DFT results

## vanadium–iridium neutral-atom pair in isolation, lowest-energy electronic solution found, vs. two non-interacting atoms
scalar-relativistic ωB97M-V results
remark: not checked against measurements; lacks spin-orbit coupling, which matters here
interaction energy (1.6 Å apart): 1.307 eV
interaction energy (1.8 Å apart): -2.308 eV

## selenium–molybdenum neutral-atom pair in isolation, lowest-energy electronic solution found, vs. two non-interacting atoms
scalar-relativistic CCSD(T) results
remark: not checked against measurements; less sure, as one determinant describes the pair poorly
interaction energy (1.2 Å apart): 71.65 eV

## an isolated pair of neutral Ga and Ba atoms, lowest electronic state found, relative to the separate atoms
scalar-relativistic Hartree-Fock results
remark: not checked against measurements
interaction energy (2.2 Å apart): 3.075 eV
interaction energy (2.4 Å apart): 1.319 eV
interaction energy (2.6 Å apart): 0.351 eV

## helium–xenon neutral-atom pair in isolation, lowest-energy electronic solution found, vs. two non-interacting atoms
scalar-relativistic MP2 results
remark: the same calculation in r2SCAN missed its lab check on noble gases' repulsion below 80 eV
interaction energy (0.15 Å apart): 3670.1 eV
interaction energy (0.2 Å apart): 2198.1 eV
interaction energy (0.25 Å apart): 1412.6 eV
interaction energy (0.3 Å apart): 946.3 eV
interaction energy (0.35 Å apart): 660.5 eV
interaction energy (0.4 Å apart): 480.2 eV

## silicon–silver neutral-atom pair in isolation, lowest-energy electronic solution found, vs. two non-interacting atoms
scalar-relativistic Hartree-Fock results
remark: not checked against measurements
interaction energy (0.5 Å apart): 1230.9 eV
interaction energy (0.6 Å apart): 706.8 eV
interaction energy (0.7 Å apart): 433.5 eV
interaction energy (0.8 Å apart): 275.4 eV
interaction energy (0.9 Å apart): 169.7 eV
interaction energy (1 Å apart): 103.8 eV

## an isolated pair of neutral Cu and Ge atoms, lowest electronic state found, relative to the separate atoms
scalar-relativistic r2SCAN results
remark: not checked against measurements
interaction energy (0.6 Å apart): 804.5 eV
interaction energy (0.7 Å apart): 465.6 eV
interaction energy (0.8 Å apart): 276.9 eV
interaction energy (0.9 Å apart): 165.5 eV
interaction energy (1 Å apart): 96.73 eV
interaction energy (1.1 Å apart): 57.38 eV

## germanium–silver neutral-atom pair in isolation, lowest-energy electronic solution found, vs. two non-interacting atoms
scalar-relativistic PBE0 results
remark: not checked against measurements
interaction energy (0.3 Å apart): 9302.3 eV
interaction energy (0.35 Å apart): 6216.3 eV
interaction energy (0.4 Å apart): 4353.9 eV
interaction energy (0.45 Å apart): 3132.6 eV
interaction energy (0.5 Å apart): 2228.3 eV
interaction energy (0.6 Å apart): 1192.5 eV

## helium–magnesium neutral-atom pair in isolation, lowest-energy electronic solution found, vs. two non-interacting atoms
scalar-relativistic PBE0 results
remark: not checked against measurements
interaction energy (0.05 Å apart): 5043.6 eV
interaction energy (0.07 Å apart): 3249.9 eV
interaction energy (0.1 Å apart): 1967.2 eV
interaction energy (0.125 Å apart): 1396.4 eV
interaction energy (0.15 Å apart): 1032.4 eV
interaction energy (0.2 Å apart): 612.8 eV

## carbon–mercury neutral-atom pair in isolation, lowest-energy electronic solution found, vs. two non-interacting atoms
scalar-relativistic r2SCAN results
remark: not checked against measurements
interaction energy (1.8 Å apart): -0.321 eV
interaction energy (2 Å apart): -0.916 eV

## arsenic–palladium neutral-atom pair in isolation, lowest-energy electronic solution found, vs. two non-interacting atoms
scalar-relativistic LDA results
remark: not checked against measurements
interaction energy (2.2 Å apart): -3.088 eV

## pair of neutral Cl atoms in vacuum, lowest-energy electronic solution found, vs. two non-interacting atoms
scalar-relativistic Hartree-Fock results
remark: not checked against measurements
interaction energy (1 Å apart): 80.94 eV
interaction energy (1.1 Å apart): 50.13 eV
interaction energy (1.2 Å apart): 30.44 eV
interaction energy (1.3 Å apart): 18.00 eV
interaction energy (1.4 Å apart): 10.18 eV
interaction energy (1.5 Å apart): 5.312 eV

## an isolated pair of neutral Na and Te atoms, lowest electronic state found, relative to the separate atoms
scalar-relativistic ωB97M-V results
remark: not checked against measurements
interaction energy (0.25 Å apart): 6289.1 eV
interaction energy (0.3 Å apart): 4174.3 eV
interaction energy (0.35 Å apart): 2914.4 eV
interaction energy (0.45 Å apart): 1496.3 eV
interaction energy (0.5 Å apart): 1102.4 eV
interaction energy (0.6 Å apart): 638.6 eV

## germanium–iodine neutral-atom pair in isolation, lowest-energy electronic solution found, vs. two non-interacting atoms
scalar-relativistic PBE0 results
remark: not checked against measurements
interaction energy (2.2 Å apart): -2.336 eV

## sodium–tantalum neutral-atom pair in isolation, lowest-energy electronic solution found, vs. two non-interacting atoms
scalar-relativistic ωB97M-V results
remark: not checked against measurements
interaction energy (0.6 Å apart): 635.5 eV
interaction energy (0.7 Å apart): 362.8 eV
interaction energy (0.8 Å apart): 220.0 eV

## carbon–thallium neutral-atom pair in isolation, lowest-energy electronic solution found, vs. two non-interacting atoms
scalar-relativistic PBE0 results
remark: not checked against measurements; lacks spin-orbit coupling, which matters here
interaction energy (1.4 Å apart): 7.828 eV
interaction energy (1.5 Å apart): 4.107 eV
interaction energy (1.6 Å apart): 1.757 eV
interaction energy (1.8 Å apart): -1.149 eV
interaction energy (2 Å apart): -2.411 eV

## sulfur–arsenic neutral-atom pair in isolation, lowest-energy electronic solution found, vs. two non-interacting atoms
scalar-relativistic PBE0 results
remark: not checked against measurements
interaction energy (0.2 Å apart): 9920.1 eV
interaction energy (0.25 Å apart): 6138.7 eV
interaction energy (0.3 Å apart): 3966.9 eV
interaction energy (0.35 Å apart): 2690.5 eV
interaction energy (0.4 Å apart): 1908.5 eV
interaction energy (0.45 Å apart): 1405.2 eV

## pair of neutral B atoms in vacuum, lowest-energy electronic solution found, vs. two non-interacting atoms
scalar-relativistic MP2 results
remark: not checked against measurements
interaction energy (0.6 Å apart): 52.31 eV
interaction energy (0.7 Å apart): 34.28 eV
interaction energy (0.8 Å apart): 22.11 eV
interaction energy (0.9 Å apart): 13.52 eV
interaction energy (1 Å apart): 7.610 eV
interaction energy (1.1 Å apart): 2.638 eV

## titanium–cobalt neutral-atom pair in isolation, lowest-energy electronic solution found, vs. two non-interacting atoms
scalar-relativistic r2SCAN results
remark: not checked against measurements; r2SCAN's free Ti atom has a configuration that isn't the lowest in CCSD(T); r2SCAN's free Co atom has a configuration that isn't the lowest in CCSD(T)
interaction energy (0.8 Å apart): 158.5 eV
interaction energy (0.9 Å apart): 91.15 eV
interaction energy (1 Å apart): 52.03 eV
interaction energy (1.1 Å apart): 28.38 eV
interaction energy (1.2 Å apart): 14.24 eV
interaction energy (1.3 Å apart): 5.976 eV

## pair of neutral Sr atoms in vacuum, lowest-energy electronic solution found, vs. two non-interacting atoms
scalar-relativistic CCSD(T) results
remark: not checked against measurements
interaction energy (1.6 Å apart): 28.10 eV
interaction energy (1.8 Å apart): 15.79 eV
interaction energy (2 Å apart): 9.387 eV
interaction energy (2.2 Å apart): 5.993 eV
interaction energy (2.4 Å apart): 4.189 eV
interaction energy (2.6 Å apart): 3.176 eV

## krypton–tellurium neutral-atom pair in isolation, lowest-energy electronic solution found, vs. two non-interacting atoms
scalar-relativistic MP2 results
remark: not checked against measurements
interaction energy (0.9 Å apart): 362.5 eV
interaction energy (1 Å apart): 236.0 eV
interaction energy (1.1 Å apart): 158.9 eV
interaction energy (1.2 Å apart): 109.1 eV
interaction energy (1.3 Å apart): 75.44 eV
interaction energy (1.4 Å apart): 52.11 eV

## an isolated pair of neutral Na and Pd atoms, lowest electronic state found, relative to the separate atoms
scalar-relativistic PBE0 results
remark: not checked against measurements
interaction energy (0.2 Å apart): 9326.2 eV
interaction energy (0.25 Å apart): 5727.4 eV
interaction energy (0.3 Å apart): 3743.0 eV
interaction energy (0.35 Å apart): 2587.5 eV
interaction energy (0.4 Å apart): 1862.3 eV
interaction energy (0.45 Å apart): 1352.3 eV

## an isolated pair of neutral K and Sb atoms, lowest electronic state found, relative to the separate atoms
scalar-relativistic LDA results
remark: not checked against measurements
interaction energy (0.25 Å apart): 10008.5 eV
interaction energy (0.3 Å apart): 6611.4 eV
interaction energy (0.35 Å apart): 4458.6 eV
interaction energy (0.4 Å apart): 3130.6 eV
interaction energy (0.45 Å apart): 2274.1 eV
interaction energy (0.5 Å apart): 1702.9 eV

## an isolated pair of neutral Al and Kr atoms, lowest electronic state found, relative to the separate atoms
scalar-relativistic LDA results
remark: not checked against measurements
interaction energy (1.8 Å apart): 4.999 eV
interaction energy (2 Å apart): 2.383 eV
interaction energy (2.2 Å apart): 1.097 eV
interaction energy (2.4 Å apart): 0.447 eV
interaction energy (2.6 Å apart): 0.120 eV
interaction energy (2.8 Å apart): -0.037 eV

## sulfur–zirconium neutral-atom pair in isolation, lowest-energy electronic solution found, vs. two non-interacting atoms
scalar-relativistic CCSD(T) results
remark: not checked against measurements
interaction energy (0.5 Å apart): 1215.3 eV
interaction energy (0.6 Å apart): 692.9 eV
interaction energy (0.7 Å apart): 430.4 eV
interaction energy (0.8 Å apart): 279.6 eV
interaction energy (0.9 Å apart): 182.5 eV
interaction energy (1 Å apart): 118.0 eV

## an isolated pair of neutral Se and Ag atoms, lowest electronic state found, relative to the separate atoms
scalar-relativistic CCSD(T) results
remark: not checked against measurements
interaction energy (1 Å apart): 178.2 eV
interaction energy (1.1 Å apart): 109.8 eV
interaction energy (1.2 Å apart): 68.45 eV
interaction energy (1.3 Å apart): 42.80 eV
interaction energy (1.4 Å apart): 26.66 eV
interaction energy (1.5 Å apart): 16.30 eV

## tantalum–tungsten neutral-atom pair in isolation, lowest-energy electronic solution found, vs. two non-interacting atoms
scalar-relativistic r2SCAN results
remark: not checked against measurements
interaction energy (0.45 Å apart): 7146.6 eV
interaction energy (0.5 Å apart): 5021.7 eV
interaction energy (0.6 Å apart): 2543.8 eV
interaction energy (0.7 Å apart): 1362.4 eV
interaction energy (0.8 Å apart): 765.0 eV
interaction energy (0.9 Å apart): 440.3 eV

## arsenic–bromine neutral-atom pair in isolation, lowest-energy electronic solution found, vs. two non-interacting atoms
scalar-relativistic CCSD(T) results
remark: not checked against measurements
interaction energy (0.6 Å apart): 1053.8 eV
interaction energy (0.7 Å apart): 582.2 eV
interaction energy (0.8 Å apart): 339.0 eV
interaction energy (0.9 Å apart): 209.3 eV
interaction energy (1 Å apart): 134.7 eV
interaction energy (1.1 Å apart): 88.49 eV

## carbon–tellurium neutral-atom pair in isolation, lowest-energy electronic solution found, vs. two non-interacting atoms
scalar-relativistic r2SCAN results
remark: not checked against measurements
interaction energy (0.45 Å apart): 908.3 eV
interaction energy (0.5 Å apart): 679.6 eV
interaction energy (0.6 Å apart): 388.8 eV
interaction energy (0.7 Å apart): 231.5 eV
interaction energy (0.8 Å apart): 144.2 eV
interaction energy (0.9 Å apart): 93.17 eV

## strontium–tantalum neutral-atom pair in isolation, lowest-energy electronic solution found, vs. two non-interacting atoms
scalar-relativistic MP2 results
remark: not checked against measurements; lacks spin-orbit coupling, which matters here
interaction energy (1.1 Å apart): 142.9 eV
interaction energy (1.2 Å apart): 93.08 eV
interaction energy (1.3 Å apart): 61.03 eV
interaction energy (1.4 Å apart): 40.30 eV
interaction energy (1.5 Å apart): 26.41 eV
interaction energy (1.6 Å apart): 17.25 eV

## iridium–bismuth neutral-atom pair in isolation, lowest-energy electronic solution found, vs. two non-interacting atoms
scalar-relativistic ωB97M-V results
remark: not checked against measurements; lacks spin-orbit coupling, which matters here
interaction energy (2 Å apart): 0.946 eV
interaction energy (2.2 Å apart): -1.454 eV
interaction energy (2.4 Å apart): -2.156 eV

## an isolated pair of neutral Nb and Te atoms, lowest electronic state found, relative to the separate atoms
scalar-relativistic PBE0 results
remark: not checked against measurements
interaction energy (1.4 Å apart): 52.61 eV
interaction energy (1.5 Å apart): 34.58 eV
interaction energy (1.6 Å apart): 22.00 eV
interaction energy (1.8 Å apart): 7.078 eV
interaction energy (2 Å apart): 0.159 eV
interaction energy (2.2 Å apart): -2.761 eV

## an isolated pair of neutral Si and La atoms, lowest electronic state found, relative to the separate atoms
scalar-relativistic ωB97M-V results
remark: not checked against measurements
interaction energy (1.2 Å apart): 69.57 eV
interaction energy (1.3 Å apart): 46.39 eV
interaction energy (1.4 Å apart): 30.26 eV
interaction energy (1.5 Å apart): 19.08 eV
interaction energy (1.6 Å apart): 11.53 eV
interaction energy (1.8 Å apart): 3.016 eV